Computed values

Compound & Symmetry & Functional & Volume [Å3/atom] \\
\hline
Sc$_{5}$As$_{4}$Te & Immm & PET-OMat-S (machine-learned potential) & 21.6 \\